Computed values

TaNbAs2 [Imm2], (001) biaxial strain, ε = +1% | PBEsol | strain energy: 3.062 meV per atom | half-trace of the in-plane stress tensor (compression negative): 2.931 GPa
GaIn5N6 [P3m1], under uniaxial strain of -2.4% in the [0001] direction | PBEsol | strain energy: 5.290 meV per atom | uniaxial tensile stress (negative in compression): -4.518 GPa
HfVO4 [Cmmm], +1.6% uniaxial strain along [100], other dimensions held | PBEsol (remark: doubtful) | strain energy: 3.697 meV per atom
NbWSi4 [Amm2], under biaxial strain of +2.4% in the (010) plane, other dimensions fixed | PET-OMAD-S (machine-learned potential) | strain energy: 19.87 meV per atom | half-trace of the in-plane stress tensor (compression negative): 8.956 GPa
Pd4Au3Ag2Sn3 [P-3m1], -1.2% biaxial strain in the (11-20) plane | PET-OMat-S (machine-learned potential) | strain energy: 2.101 meV per atom | half-trace of the in-plane stress tensor (compression negative): -1.620 GPa
marcasite-type ruthenium diarsenide [Pnnm], under uniaxial strain of +0.75% in the [010] direction | SevenNet-l3i5 (machine-learned potential) | strain energy: 0.453 meV per atom | uniaxial tensile stress (negative in compression): 1.165 GPa
Nb4VC2N3 [P-6m2], under uniaxial strain of -1.5% in the [11-20] direction | PET-MAD-S 1.6 (machine-learned potential) | strain energy: 3.418 meV per atom | uniaxial tensile stress (negative in compression): -6.959 GPa
Zn2Cd4SeTe5 [Pmm2], (010) biaxial strain, ε = +0.8% | Stillinger-Weber (force field) | strain energy: 1.065 meV per atom | half-trace of the in-plane stress tensor (compression negative): 0.685 GPa
orthorhombic tridymite (silica) [C222_1], under uniaxial strain of +1.6% in the [100] direction | r2SCAN | strain energy: 0.646 meV per atom | uniaxial tensile stress (negative in compression): 0.864 GPa
akimotoite (MgSiO3) [R-3], +3% biaxial strain in the (0001) plane | PW91 | strain energy: 25.24 meV per atom | half-trace of the in-plane stress tensor (compression negative): 14.07 GPa
TiZrS4 [P-3m1], +2.4% biaxial strain in the (0001) plane | LDA | strain energy: 11.62 meV per atom | half-trace of the in-plane stress tensor (compression negative): 3.903 GPa
Si2GeSn [P-6m2], (0001) biaxial strain, ε = +1.2% | PET-MAD-S 1.6 (machine-learned potential) | strain energy: 3.086 meV per atom | half-trace of the in-plane stress tensor (compression negative): 1.667 GPa
8H-zinc sulfide, (10-10) biaxial strain, ε = -1% | Stillinger-Weber (force field) | strain energy: 1.317 meV per atom | half-trace of the in-plane stress tensor (compression negative): -1.111 GPa
Li2ZnOSe [P4/mmm], under uniaxial strain of +2.4% in the [100] direction | PBE+U | strain energy: 2.204 meV per atom | uniaxial tensile stress (negative in compression): 2.228 GPa
HfZr3Ti2N6 [Amm2], (001) biaxial strain, ε = +3% | MACE-MPA-0 (machine-learned potential) | strain energy: 31.10 meV per atom | half-trace of the in-plane stress tensor (compression negative): 13.60 GPa
CdZn4Se5 [R3m], (0001) biaxial strain, ε = -1% | MACE-MPA-0 (machine-learned potential) | strain energy: 1.662 meV per atom | half-trace of the in-plane stress tensor (compression negative): -1.084 GPa